DFT results

CdHgK [Pmna] by r2SCAN => mass per unit volume 6.19 g/cm^3, cohesive energy (E_coh) 0.99 eV/atom, DOS at the Fermi level 0.57 per eV per atom
InZrPt2 [P63/mmc] by the RPA on formation and cohesion (on PBEsol's orbitals) (remark: from hcp Zr and fcc In) => formation energy E_f at the RPA level -0.90 eV/atom
caesium trifluoride [Pnnm] by HSE06 => theoretical electronic band gap 4.27 eV
BaCo2P2O8 [P-3] by r2SCAN => mass per unit volume 3.71 g/cm^3, formation energy with respect to competing phases 27 meV atom⁻¹, cohesive energy (E_coh) 5.47 eV/atom
MgPSe3 [R-3] by r2SCAN+rVV10 => magnetic moment 0.00 μB per atom
Na2ThP2 [P-3m1] by HSE06 => theoretical electronic band gap 1.98 eV
Th2N2Se [P-3m1] by r2SCAN => mass per unit volume 9.32 g/cm^3, formation energy with respect to competing phases -305 meV atom⁻¹, cohesive energy (E_coh) 7.00 eV/atom; vs experiment: density 9.43 g/cm³ (Ce2O2S type, X-ray density, X-ray diffraction)
Li7N2F [Cm] by r2SCAN => magnetic moment 0.00 μB per atom
LuKO2 [P63/mmc] by PBE => mass per unit volume 6.52 g/cm^3, cohesive energy (E_coh) 5.55 eV/atom
Rh3CoC [Pm-3m] by r2SCAN => ΔH_f 0.22 eV/atom
AgCrSe2 [R3m], element: Cr by r2SCAN+U+V => mean U_LR (r2SCAN) 5.93 eV, metal–ligand ⟨V⟩ (LR, r2SCAN) 0.45 eV
MnIrP [Pnma] by PBE => magnetic moment 1.02 μB per atom
Al2Mg15Ba2 [R-3m] by r2SCAN => volume 25.6 Å3/atom
Fe3Co6S8 [R-3m] by PBE => mass per unit volume 5.48 g/cm^3, formation energy with respect to competing phases 35 meV atom⁻¹, cohesive energy (E_coh) 4.53 eV/atom, DOS at the Fermi level 0.63 per eV per atom
stannous sulfide [P213] by r2SCAN => ΔH_f -0.45 eV/atom; vs experiment: SnS (Pnma): formation enthalpy -24 kcal/mol, or -0.52 eV/atom (298 K)
Li2NaSb [Fm-3m] by DD-r2SCANH with spin-orbit coupling => theoretical electronic band gap 1.48 eV
rock salt tin monoarsenide [Fm-3m] by r2SCAN+rVV10 => mass per unit volume 6.85 g/cm^3, formation energy with respect to competing phases -8 meV atom⁻¹, cohesive energy (E_coh) 3.35 eV/atom, DOS at the Fermi level 0.30 per eV per atom
FeMgK2F6 [P4/mmm] by r2SCAN+U => largest site-resolved magnetic moment 3.45 μ_B, μ_0M 0.00 T, energy change from FM to the most stable non-FM ordering -17 meV per magnetic atom
Mn2GeTcO6 [R3] by r2SCAN+U => volume 10.9 Å3/atom
Fe3CaO5 [Cmcm] by PBE => mass per unit volume 4.95 g/cm^3, formation energy with respect to competing phases 57 meV atom⁻¹, cohesive energy (E_coh) 5.18 eV/atom, DOS at the Fermi level 0.27 per eV per atom
SnYTlS3 [P3m1] by r2SCAN => magnetic moment 0.00 μB per atom
Cu4La4O9 [R3m] by r2SCAN (remark: the magnetic order is undecided) => largest site-resolved magnetic moment 0.42 μ_B, μ_0M 0.08 T, energy change from FM to the most stable non-FM ordering 0.0 meV per magnetic atom
VLaOTe2 [C2/m] by r2SCAN (remark: the magnetic order is undecided) => magnetic moment 0.44 μB per atom
BeCrB4 [F-43m] by PBE => mass per unit volume 4.36 g/cm^3, cohesive energy (E_coh) 5.44 eV/atom